Calculations on a Hg atom occupying an In lattice site in Zr5InPb3 [P63/mcm, No. 193] (substitution level 1/4) with hybrid DFT (HSE06) yield a substitutional energy of 0.10 eV.

Calculations on Ge substituting for Si in Ba3Ga2Si2 [C2/m] (1 in 10) with DFT (r2SCAN) yield a substitutional energy of -0.42 eV.